Calculated properties

* the reaction CHNH* → CNH* + H* on Ru(10-15): harmonic transition-state theory on optB88-vdW//rev-vdW-DF2 (remark: the same calculation in rev-vdW-DF2 missed its lab check on barriers) log10 of the forward rate constant in s⁻¹ (200 °C) 12.4, log10 of the forward rate constant in s⁻¹ (300 °C) 12.6, log10 of the forward rate constant in s⁻¹ (400 °C) 12.7, log10 of the backward rate constant in s⁻¹ (300 °C, per site at unit coverages) 6.3
* the reaction NH3* → NH2* + H* on Si-terminated ZrSi2(021) (axes c < a < b): harmonic transition-state theory on optB88-vdW//rev-vdW-DF2 (remark: the same calculation in rev-vdW-DF2 missed its lab check on barriers) log10 of the forward rate constant in s⁻¹ (200 °C) 4.5, log10 of the forward rate constant in s⁻¹ (300 °C) 5.9, log10 of the forward rate constant in s⁻¹ (400 °C) 6.8, log10 of the backward rate constant in s⁻¹ (300 °C, per site at unit coverages) -4.0, log10 of the reaction probability per collision from the gas (300 °C) -2.3
* the reaction HN(CH3)2* → CH3NHCH2* + H* on Ir(111): harmonic transition-state theory on r²SCAN+rVV10//rev-vdW-DF2 (remark: the same calculation in rev-vdW-DF2 missed its lab check on barriers) log10 of the forward rate constant in s⁻¹ (200 °C) 6.1, log10 of the forward rate constant in s⁻¹ (300 °C) 7.3, log10 of the forward rate constant in s⁻¹ (400 °C) 8.1, log10 of the backward rate constant in s⁻¹ (300 °C, per site at unit coverages) 3.7, log10 of the reaction probability per collision from the gas (300 °C) 0.0
* elementary step TaCl* + H* → Ta* + HCl* on TaSi2(10-12) with Si termination: harmonic transition-state theory on r²SCAN+rVV10//rev-vdW-DF2 (remark: the same calculation in rev-vdW-DF2 missed its lab check on barriers) log10 of the forward rate constant in s⁻¹ (200 °C, per site at unit coverages) -21.4, log10 of the forward rate constant in s⁻¹ (300 °C, per site at unit coverages) -15.3, log10 of the forward rate constant in s⁻¹ (400 °C, per site at unit coverages) -11.1, log10 of the backward rate constant in s⁻¹ (300 °C, per site at unit coverages) 9.7
* decomposition of surface-bound BH2Cl to surface-bound BH2 and chlorine adatom on Mo(321): harmonic transition-state theory on optB88-vdW//rev-vdW-DF2 (remark: the same calculation in rev-vdW-DF2 missed its lab check on barriers) log10 of the forward rate constant in s⁻¹ (200 °C) 12.9, log10 of the forward rate constant in s⁻¹ (300 °C) 13.0, log10 of the forward rate constant in s⁻¹ (400 °C) 13.0, log10 of the backward rate constant in s⁻¹ (300 °C, per site at unit coverages) -1.0, log10 of the reaction probability per collision from the gas (300 °C) 0.0
* dissociation of adsorbed HCHO into adsorbed CH2 and O on the N/Ti-terminated TiN(100) surface: harmonic transition-state theory on optB88-vdW//rev-vdW-DF2 (remark: the same calculation in rev-vdW-DF2 missed its lab check on barriers; the barrier may be too low, as DFT didn't follow the whole path) log10 of the forward rate constant in s⁻¹ (200 °C) 3.7, log10 of the forward rate constant in s⁻¹ (300 °C) 5.4, log10 of the forward rate constant in s⁻¹ (400 °C) 6.6, log10 of the backward rate constant in s⁻¹ (300 °C, per site at unit coverages) 6.7, log10 of the reaction probability per collision from the gas (300 °C) -0.3
* ligand detachment step on RuAl(100) with Al termination (Ru(CH3CH(CH2)CH3)Cl(CO)3* → RuCl(CO)3* + CH3CH(CH2)CH3*): harmonic transition-state theory on rev-vdW-DF2 (remark: this method missed its lab check on barriers) log10 of the forward rate constant in s⁻¹ (200 °C) 8.6, log10 of the forward rate constant in s⁻¹ (300 °C) 9.5, log10 of the forward rate constant in s⁻¹ (400 °C) 10.1, log10 of the backward rate constant in s⁻¹ (300 °C, per site at unit coverages) 1.7
* dissociation step PF(a) → F(a) + P(a) on CsCl-type RuSi(110) terminated by both Ru and Si: harmonic transition-state theory on rev-vdW-DF2 (remark: this method missed its lab check on barriers) log10 of the forward rate constant in s⁻¹ (200 °C) 9.4, log10 of the forward rate constant in s⁻¹ (300 °C) 10.0, log10 of the forward rate constant in s⁻¹ (400 °C) 10.4, log10 of the backward rate constant in s⁻¹ (300 °C, per site at unit coverages) 5.7
* SiClCH3* decomposition to CH3* + SiCl* on an Si-terminated MnP-type RhSi(011) slab with axes labelled so that b < a < c: harmonic transition-state theory on RPBE//rev-vdW-DF2 log10 of the forward rate constant in s⁻¹ (200 °C) 3.5, log10 of the forward rate constant in s⁻¹ (300 °C) 5.2, log10 of the forward rate constant in s⁻¹ (400 °C) 6.4, log10 of the backward rate constant in s⁻¹ (300 °C, per site at unit coverages) 3.2
* dissociation of adsorbed CH3C(CH2)NH2 into adsorbed CH3C(CH)NH2 and H on the Al/Ni-terminated NiAl(110) surface: harmonic transition-state theory on RPBE//rev-vdW-DF2 log10 of the forward rate constant in s⁻¹ (200 °C) 0.5, log10 of the forward rate constant in s⁻¹ (300 °C) 2.3, log10 of the forward rate constant in s⁻¹ (400 °C) 3.6, log10 of the backward rate constant in s⁻¹ (300 °C, per site at unit coverages) 7.4, log10 of the reaction probability per collision from the gas (300 °C) -13.9
* decomposition of HCN* into CH* and N* over Si/Ti-terminated TiSi2(131) in the C54 phase (lattice constants ordered a < b < c): harmonic transition-state theory on optB88-vdW//rev-vdW-DF2 (remark: the same calculation in rev-vdW-DF2 missed its lab check on barriers; the surface itself rearranges) log10 of the forward rate constant in s⁻¹ (200 °C) 6.0, log10 of the forward rate constant in s⁻¹ (300 °C) 7.2, log10 of the forward rate constant in s⁻¹ (400 °C) 8.1
* decomposition of surface-bound CH4 to surface-bound CH3 and hydrogen adatom on Rh(111): harmonic transition-state theory on rev-vdW-DF2 (remark: this method missed its lab check on barriers) log10 of the forward rate constant in s⁻¹ (200 °C) 5.9, log10 of the forward rate constant in s⁻¹ (300 °C) 6.8, log10 of the forward rate constant in s⁻¹ (400 °C) 7.4, log10 of the backward rate constant in s⁻¹ (300 °C, per site at unit coverages) 8.0, log10 of the reaction probability per collision from the gas (300 °C) -4.5
* SiH2Cl_ad → SiHCl_ad + H_ad on IrSi (011) (Si-terminated, axes b < a < c): harmonic transition-state theory on rev-vdW-DF2 (remark: this method missed its lab check on barriers) log10 of the forward rate constant in s⁻¹ (200 °C) 10.9, log10 of the forward rate constant in s⁻¹ (300 °C) 11.4, log10 of the forward rate constant in s⁻¹ (400 °C) 11.7, log10 of the backward rate constant in s⁻¹ (300 °C, per site at unit coverages) 8.9
* reaction Ti(CH3CH(CH3)O)2* + H* → Ti(CH3CH(CH3)O)* + CH3CH(CH3)OH* on Al-terminated γ-TiAl(110): harmonic transition-state theory on RPBE//rev-vdW-DF2 (remark: may include the slab's own magnetism; the saddle is only one stage's, and another may be higher; DFT didn't follow the whole path) log10 of the forward rate constant in s⁻¹ (200 °C, per site at unit coverages) -9.2, log10 of the forward rate constant in s⁻¹ (300 °C, per site at unit coverages) -5.1, log10 of the forward rate constant in s⁻¹ (400 °C, per site at unit coverages) -2.3
* Al(N(CH3)2)2Br* → Al(N(CH3)2)Br* + N(CH3)2* on the Al-terminated Al3Ti(110) surface: harmonic transition-state theory on RPBE//rev-vdW-DF2 log10 of the forward rate constant in s⁻¹ (200 °C) 4.6, log10 of the forward rate constant in s⁻¹ (300 °C) 6.1, log10 of the forward rate constant in s⁻¹ (400 °C) 7.2, log10 of the backward rate constant in s⁻¹ (300 °C, per site at unit coverages) 3.9, log10 of the reaction probability per collision from the gas (300 °C) -2.8
* CH3CH(CH)NCH* fragmentation step giving CH3CHCH* + HCN* on a CoAl(110) slab with an Al/Co mixed termination: harmonic transition-state theory on r²SCAN+rVV10//rev-vdW-DF2 (remark: the same calculation in rev-vdW-DF2 missed its lab check on barriers; the slab's lower magnetic state isn't used) log10 of the forward rate constant in s⁻¹ (200 °C) 9.9, log10 of the forward rate constant in s⁻¹ (300 °C) 10.5, log10 of the forward rate constant in s⁻¹ (400 °C) 11.0, log10 of the backward rate constant in s⁻¹ (300 °C, per site at unit coverages) 0.5